| Formula | Symmetry | System | observed | Functional | Remark | Result |
|---|---|---|---|---|---|---|
| PtBaP | P213 | - | - | WC | - | density of electronic states g(E) within roughly 0.4 eV on either side of the Fermi level 0.413 states/eV per atom |
| zinc-blende AlAs | F-43m | Eu substituting for Al, 1 in 27 | - | GGA-PBE | - | cell spin magnetic moment 6 μB; highest spin magnetic moment among all atomic sites 6.474 μB |
| Al5GaN6 | P31m | - | - | SevenNet-l3i5 (machine-learned potential) | - | bulk modulus K 192 GPa |
| orthorhombic tridymite (silicon dioxide) | C2221 | Ga on the Si site, on 1 of 12 sublattice sites | - | GGA-PBEsol | - | average of the 4 shortest interatomic distances from the doping site 1.815 Å; change in cell volume per atom 3.122 % |
| Zn2HgCd2S5 | R3m | (11-20) surface, slab thickness = 6.0 Å | - | r2SCAN meta-GGA | - | mean distance to the closest neighbouring atom 2.382 Å; z_max − z_min of the slab's atomic positions 4.592 Å; shortest interatomic contact 2.247 Å |
| Ge2SiN4 | I-42d | - | - | HSE06@PBE | - | computed max. energy gap near EF 3.826 eV; computed ε(lowest unoccupied) − ε(highest occupied) 3.826 eV |
| Ti3CN2 | P-3m1 | B on the N site, x_B = 25% | - | GGA-PBE | - | density of electronic states g(E) within roughly 0.4 eV on either side of the Fermi level 0.354 states/eV per atom |
| W2SSe3 | P3m1 | neutral missing W atom (next to 3 S and 3 Se), 24-atom simulation cell, with respect to the elemental phases | - | PBE+D3(BJ) | - | E_f 5.33 eV |
| CsCl-type FeCo | - | (110) surface, slab thickness = 9.9 Å | - | r2SCAN meta-GGA | - | net magnetization 2.36 μB/atom |
| TiO2 | Pnma | (010) surface, 5.7 Å film | TiO2 (rutile, P42/mnm): electron affinity = 4 eV | HSE06 hybrid DFT | - | conduction band minimum below the vacuum level 3.93 eV |
| AlInPAs | P3m1 | - | - | SevenNet-0 (machine-learned potential) | - | elastic stiffness c44 24.06 GPa; ν_VRH 0.322; longitudinal wave velocity of the polycrystalline aggregate 4.924 km s⁻¹; speed of sound (shear waves, polycrystal) 2.524 km s⁻¹; θD^el 288.6 K |
| WTa2C3 | P21/m | neutral W-on-Ta antisite defect (site 2 of 2), cell size N_atoms = 24 | - | GGA-PBEsol | - | mean outward NN displacement Δr around the defect -0.011 Å; maximum host-atom displacement 0.051 Å |
| Cd3ZnS4 | P-43m | neutral native Cd interstitial, 32-atom simulation cell, with respect to the elemental phases | - | DFT-LDA | doubtful: it includes the strain energy of another functional's geometry | E_f 1.94 eV |
| Pt2Pd3 | C2/m | - | - | PET-OMat-S (machine-learned potential) | - | Voigt–Reuss–Hill shear modulus 41.07 GPa; Young's modulus (Voigt–Reuss–Hill average) 115.2 GPa; maximum phonon frequency at Γ (simulation cell) 196.9 cm⁻¹; ν_VRH 0.402; longitudinal wave velocity of the polycrystalline aggregate 4.044 km s⁻¹; speed of sound (shear waves, polycrystal) 1.636 km s⁻¹ |
| MoWTe4 | - | Sc on the Mo site in a sheet, on 1 of 6 sublattice sites | - | r2SCAN meta-GGA | - | density of electronic states g(E) within roughly 0.4 eV on either side of the Fermi level 0.275 states/eV per atom |
| AlIn2As2Sb | P3m1 | - | - | GGA-PBEsol | - | heat of formation -0.17 eV/atom |
| Sn3PtSe8 | P2/m | neutral Pt interstitial, 24-atom cell | - | optB88-vdW | - | computed ε(lowest unoccupied) − ε(highest occupied) 0.042 eV |
| GaInS2 | P63mc | - | - | DFT-LDA | doubtful: it includes the strain energy of another functional's geometry | heat of formation -0.66 eV/atom |
| MnCdS2 | Pmn21 | (100) surface, slab thickness = 8.2 Å | - | GGA-PBEsol | - | net magnetization 1.25 μB/atom |
| Sn2ZrS3Se3 | Cm | 2D sheet, N = 2 layers | - | PBE0@PBE | - | computed Eg (direct) 2.173 eV |
| Nb2AsP | Pc | (010) surface, slab thickness = 14.3 Å | - | GGA-PBEsol | - | surface formation energy 2.18 J/m2 |
| claudetite I (arsenic(III) oxide) | - | 2D sheet, 1-layer | - | PBE+D3(BJ) | - | heat of formation -1.14 eV/atom |
| HZO | I41/a | (110) surface, slab thickness = 5.4 Å | - | r2SCAN meta-GGA | - | conduction band minimum below the vacuum level 2.25 eV |
| Ga3PtY | I-4m2 | neutral missing Pt atom, cell size N_atoms = 25 | - | DFT-LDA | - | density of electronic states g(E) within roughly 0.4 eV on either side of the Fermi level 0.392 states/eV per atom |